According to PBEsol, W4 cluster on Mo(110) (putative global minimum, unreacted with the surface) (remark: the same calculation in r2SCAN+rVV10 missed its lab check) has a binding energy per atom relative to isolated adatoms (positive = bound) of 0.62 eV, an energy to remove one atom from the cluster as an isolated adatom of 1.24 eV, an E_f/atom, referenced to the bulk metal of 1.19 eV, a per-atom atomisation energy of the adsorbed cluster into gas-phase atoms, leaving the clean slab of 7.96 eV and a fragmentation energy into adsorbed clusters of 2 and 2 atoms of 1.33 eV.
At the r2SCAN+rVV10 level, a 6-atom Co cluster on the bare GaN(10-10) surface (putative global minimum, unreacted with the surface) (remark: this method missed its lab check; the flat form isn't level) shows a binding energy per atom relative to isolated adatoms (positive = bound) of 0.76 eV, an energy to remove one atom from the cluster as an isolated adatom of 0.89 eV, a per-atom atomisation energy of the adsorbed cluster into gas-phase atoms, leaving the clean slab of 3.56 eV, a fragmentation energy into adsorbed clusters of 4 and 2 atoms of 1.18 eV and a fragmentation energy into adsorbed clusters of 3 and 3 atoms of 1.21 eV.
At the RPBE level, a 4-atom Rh cluster on the bare NiAl(110) surface (putative global minimum, unreacted with the surface) (remark: the same calculation in r2SCAN+rVV10 missed its lab check; a larger cell may hold a lower, longer shape) shows a binding energy per atom relative to isolated adatoms (positive = bound) of 0.27 eV, an energy to remove one atom from the cluster as an isolated adatom of 0.32 eV, an E_f/atom, referenced to the bulk metal of 0.61 eV, a per-atom atomisation energy of the adsorbed cluster into gas-phase atoms, leaving the clean slab of 4.38 eV and a fragmentation energy into adsorbed clusters of 2 and 2 atoms of 0.56 eV.
At the PBEsol level, a 6-atom Ru cluster on bare wurtzite ZnO(10-10) (lowest form found, unreacted with the surface) (remark: the same calculation in r2SCAN+rVV10 missed its lab check; rests on an intact structure that is metastable against reacting with the surface) shows a binding energy per atom relative to isolated adatoms (positive = bound) of 2.94 eV, an energy to remove one atom from the cluster as an isolated adatom of 4.28 eV and a fragmentation energy into adsorbed clusters of 4 and 2 atoms of 4.90 eV.
According to PBEsol, supported Al_6 cluster on bare β-phase Si3N4(0001) (putative global minimum, unreacted with the surface) (remark: the same calculation in r2SCAN+rVV10 missed its lab check; the surface is metastable, as it has a lower form; the flat form isn't level) has a binding energy per atom relative to isolated adatoms (positive = bound) of -0.32 eV, an energy to remove one atom from the cluster as an isolated adatom of -0.03 eV, an E_f/atom, referenced to the bulk metal of -0.74 eV, a per-atom atomisation energy of the adsorbed cluster into gas-phase atoms, leaving the clean slab of 4.55 eV and a fragmentation energy into adsorbed clusters of 3 and 3 atoms of -0.69 eV.
At the rev-vdW-DF2 level, the m-HfO2(-111)-supported Sb_5 cluster (bare support) (putative global minimum, unreacted with the surface) (remark: the same calculation in r2SCAN+rVV10 missed its lab check) shows a binding energy per atom relative to isolated adatoms (positive = bound) of 1.26 eV, an energy to remove one atom from the cluster as an isolated adatom of 0.78 eV, a per-atom atomisation energy of the adsorbed cluster into gas-phase atoms, leaving the clean slab of 2.51 eV and a fragmentation energy into adsorbed clusters of 3 and 2 atoms of 0.55 eV.
According to RPBE, Au2 cluster on Ir(111) (putative global minimum, unreacted with the surface) (remark: the same calculation in r2SCAN+rVV10 missed its lab check) has a binding energy per atom relative to isolated adatoms (positive = bound) of 0.02 eV, an energy to remove one atom from the cluster as an isolated adatom of 0.05 eV, an E_f/atom, referenced to the bulk metal of 0.02 eV and a per-atom atomisation energy of the adsorbed cluster into gas-phase atoms, leaving the clean slab of 2.44 eV.
At the r2SCAN+rVV10 level, a 4-atom Co cluster on monolayer 1T-PtSe2 (lowest form found, unreacted with the surface) (remark: this method missed its lab check; rests on an intact structure that is metastable against reacting with the surface; the heaped form may be barely stable, or a saddle) shows a binding energy per atom relative to isolated adatoms (positive = bound) of 0.48 eV, an energy to remove one atom from the cluster as an isolated adatom of 0.79 eV, a per-atom atomisation energy of the adsorbed cluster into gas-phase atoms, leaving the clean slab of 2.84 eV and a fragmentation energy into adsorbed clusters of 2 and 2 atoms of 1.56 eV.
According to HSE06+D3(BJ)//r2SCAN+rVV10, a 6-atom Ti cluster on bare MgO(100) (lowest form found, unreacted with the surface) (remark: the same calculation in r2SCAN+rVV10 missed its lab check) has a binding energy per atom relative to isolated adatoms (positive = bound) of 1.10 eV, a per-atom atomisation energy of the adsorbed cluster into gas-phase atoms, leaving the clean slab of 2.87 eV and a fragmentation energy into adsorbed clusters of 4 and 2 atoms of 2.08 eV.
According to PBEsol, the Ir_3 cluster on Ru(0001) with a 1/4 ML (2×2) O overlayer in hcp hollow sites (lowest-energy motif found, surface reactions not excluded) (remark: the same calculation in r2SCAN+rVV10 missed its lab check; it reacts with the surface, and a lower structure may well be missing) has a binding energy per atom relative to isolated adatoms (positive = bound) of 1.21 eV, an E_f/atom, referenced to the bulk metal of 1.42 eV and a per-atom atomisation energy of the adsorbed cluster into gas-phase atoms, leaving the clean slab of 6.95 eV.
At the r2SCAN+rVV10 level, Ni6 cluster on defective freestanding 1L-MoS2, with 1 of every 16 top-face S atoms missing (putative global minimum, unreacted with the surface) (remark: this method missed its lab check; each separated part has a vacancy of its own) shows a binding energy per atom relative to isolated adatoms (positive = bound) of -0.53 eV, a fragmentation energy into adsorbed clusters of 4 and 2 atoms of -0.16 eV and a fragmentation energy into adsorbed clusters of 3 and 3 atoms of -0.98 eV.
At the HSE06+D3(BJ)//r2SCAN+rVV10 level, a 4-atom molybdenum cluster supported on hydroxylated α-Al2O3(0001) bearing 15.3 bridging OH per square nanometre (putative global minimum, unreacted with the surface) (remark: the same calculation in r2SCAN+rVV10 missed its lab check; rests on an intact structure that is metastable against reacting with the surface) shows a binding energy per atom relative to isolated adatoms (positive = bound) of 1.62 eV.
According to r2SCAN+rVV10, the Rh_3 cluster on H-terminated Si0.5Ge0.5(100)-(2×1) (one H per dimer atom) (lowest-energy motif found, surface reactions not excluded) (remark: this method missed its lab check; an atom lies within the surface; it reacts with the surface, and a lower structure may well be missing) has a binding energy per atom relative to isolated adatoms (positive = bound) of 0.26 eV, an E_f/atom, referenced to the bulk metal of 0.83 eV and a per-atom atomisation energy of the adsorbed cluster into gas-phase atoms, leaving the clean slab of 4.96 eV.
At the r2SCAN+rVV10 level, a 6-atom Mo cluster on TiN(111) terminated by a complete O layer at the positions of the next N layer (putative global minimum, unreacted with the surface) (remark: this method missed its lab check; an idealized termination) shows a binding energy per atom relative to isolated adatoms (positive = bound) of 0.91 eV, an E_f/atom, referenced to the bulk metal of 2.43 eV, a per-atom atomisation energy of the adsorbed cluster into gas-phase atoms, leaving the clean slab of 3.56 eV, a fragmentation energy into adsorbed clusters of 4 and 2 atoms of 2.44 eV and a fragmentation energy into adsorbed clusters of 3 and 3 atoms of 3.04 eV.
At the PBEsol level, manganese cluster containing 4 atoms on alpha-cristobalite SiO2(101), single silanol density 4.9 per nm² (putative global minimum, unreacted with the surface) (remark: the same calculation in r2SCAN+rVV10 missed its lab check; rests on an intact structure that is metastable against reacting with the surface; its magnetic state differs between methods) shows a binding energy per atom relative to isolated adatoms (positive = bound) of 1.12 eV, an energy to remove one atom from the cluster as an isolated adatom of 2.20 eV, a per-atom atomisation energy of the adsorbed cluster into gas-phase atoms, leaving the clean slab of 1.61 eV and a fragmentation energy into adsorbed clusters of 2 and 2 atoms of 3.14 eV.
At the r2SCAN+rVV10 level, a 4-atom Al cluster on monolayer WS2 (lowest form found, unreacted with the surface) (remark: this method missed its lab check) shows a binding energy per atom relative to isolated adatoms (positive = bound) of 0.96 eV, an energy to remove one atom from the cluster as an isolated adatom of 1.79 eV, an E_f/atom, referenced to the bulk metal of 1.68 eV, a per-atom atomisation energy of the adsorbed cluster into gas-phase atoms, leaving the clean slab of 2.05 eV and a fragmentation energy into adsorbed clusters of 2 and 2 atoms of 2.36 eV.